Crystal	Space group	Theory	Remark	Lowest optical phonon at the zone centre (negative if imaginary) [cm⁻¹]
HfZrN2	P-6m2, no. 187	SevenNet-l3i5 (machine-learned potential)	-	147.7
CuZnO2	P3m1	GGA-PBEsol	-	81.30
Li3Ga2AlO6	C2/m, no. 12	MACE-MPA-0+D3(BJ) (machine-learned potential)	-	155.9
TaV4	C2/m, no. 12	PET-OMAD-S (machine-learned potential)	-	82.69
ZrTiW2N2	Amm2, no. 38	PET-MAD-S 1.6 (machine-learned potential)	-	-67.23
Sn2Ge3SeTe4	Cm, no. 8	GGA-PBE	-	35.80
GaAlPSb	R3m, no. 160	GGA-PBEsol	-	51.47
BeGePAs	R3m, no. 160	PET-OMat-S (machine-learned potential)	-	78.76
CoAgCu	I4mm, no. 107	MACE-MPA-0 (machine-learned potential)	-	104.7
Ga5As4Sb	Cm, no. 8	PET-OMAD-S+D3(BJ) (machine-learned potential)	-	54.22
CrFe2	Fmmm	MEAM (force field)	not the ground state	99.74
Cd2AsI	P3m1, no. 156	PET-OMAD-S+D3(BJ) (machine-learned potential)	-	36.02